Ba2SnTe3 (P-3m1) / DFT-LDA (remark: doubtful: it includes the strain energy of another functional's geometry) / E_f -1.24 eV/atom
CGe4Si3 (#8) / WC / calculated energy band gap 0.00 eV
cubic CaZrF6 (Fm-3m), (001) surface, 12.8 Å film / HSE06 hybrid DFT / ionisation energy 10.99 eV
Cs2LiIrBr6 (P-3m1) / DFT-LDA / bulk modulus B 21 GPa
TaW2Mo (Imm2), (010) surface, 9.0 Å film / HSE06 hybrid DFT / calculated energy band gap 0.00 eV
CoGa2Zr (#63) / DFT-LDA / density of states within about 0.2 eV of the Fermi energy 0.523 states/eV per atom
GaInPd2 (#123), (110)-oriented surface, 10.9 Å thin film / HSE06 hybrid DFT / density of states within about 0.2 eV of the Fermi energy 0.269 states/eV per atom
HfS3Se3Zr2 (#8) / r²SCAN+D3(BJ) / hole eff. mass (directional harmonic avg.) 0.304 m_0 / ΔE_mix vs. Cm HfSSe and Cm ZrSSe -0.116 meV/atom
Pb3Zn2S5 (C2/m), (010) surface, 4.1 Å film / HSEsol+SOC (remark: doubtful: it includes the strain energy of another functional's geometry) / surface energy per unit area 0.21 J/m²
Cu2Mg4Y3, (001)-oriented film, thickness t ≈ 8 Å (ordered-cell indices), Sc substitution at the outermost Y sites / r2SCAN meta-GGA / work function 3.33 eV
Cu2GeHgTe4 (#31) / r2SCAN meta-GGA / crystallographic density D_x 6.592 g cm⁻³ / average distance from each atom to its closest neighbor 2.605 angstrom / a-axis lattice constant 8.717 angstrom / lattice parameter b 7.401 angstrom / cell length c 7.112 angstrom / average distance from Te to its 4 nearest neighbors 2.657 angstrom; vs experiment: Cu2GeHgTe4 (tetragonal, I-42m): density 6.743 g/cm³ (calculated from X-ray cell)
RbSrSb (P4/nmm), (100) surface, 11.2 Å film / HSE06 hybrid DFT / calculated energy band gap 1.33 eV
Ag7Pd2 (#162), (10-10)-oriented surface, 8.5 Å thin film / DFT (PBEsol) / work function 4.33 eV
Ni4Pd4Pt (#139), Fe-for-Ni substitution (Fe_Ni), 1 in every 12 substituted / DFT (PBEsol) / density of states within about 0.4 eV of the Fermi energy 1.345 states/eV per atom / spin polarisation near the Fermi level -48.05 % / total spin moment per cell 16.32 μB / maximum local spin moment 3.160 μB
BaSr2LaRuZnO8 (Amm2) / HSE06 hybrid DFT / calculated energy band gap 2.55 eV
Ge2Ir2Sr (#139), Ag-for-Ir substitution (Ag_Ir), 1 in every 10 substituted / optB88-vdW (remark: doubtful: it includes the strain energy of another functional's geometry) / substitution energy E_sub 1.47 eV
Gd2S3-type yttria, (001)-oriented surface, 19.2 Å thin film / r2SCAN meta-GGA / ionisation energy 4.10 eV
CoMnSn4 (#97), (100)-oriented surface, 6.4 Å thin film / PBEsol+DMFT / largest long-lived d-shell local moment in the paramagnetic state 3.082 μB / largest equal-time local magnetic moment of any d shell 3.301 μB
Zr2Pd2Au (Cmcm), (001) surface, 7.3 Å film / DFT (PBEsol) / density of states within about 0.2 eV of the Fermi energy 0.793 states/eV per atom
Mg4Pt5Al (P4/mmm), neutral Mg-on-Al antisite, 40-atom cell / r2SCAN meta-GGA / mean radial shift ⟨Δr⟩ of the defect's first neighbours (negative if inward) 0.033 angstrom / max. displacement of host atoms 0.052 angstrom
Cu3F2O2 (#14), (010)-oriented surface, 6.0 Å thin film / HSE06 hybrid DFT (remark: doubtful: two programs disagree under PBEsol) / net spin moment 0.43 Bohr magnetons per atom
Os2SSb2Te (#2) / B3LYP (remark: doubtful: it includes the strain energy of another functional's geometry) / ΔE_mix vs. P21/c OsSbTe and P21/c OsSbS 57.86 meV/atom
MoNbW2 (#216), Ti-for-W substitution (Ti_W) (next to 4 Mo and 4 W), 1 in every 16 substituted / r2SCAN meta-GGA / a-axis lattice constant 6.384 angstrom / average distance from the dopant site to its 8 nearest neighbors 2.784 angstrom / volumetric strain based on volume per atom -0.008 %
Ag7Au3In2 (#156), neutral In vacancy (V_In) (next to 6 Ag and 6 In), 48 atoms per supercell / SG4 / density of states within about 0.4 eV of the Fermi energy 0.304 states/eV per atom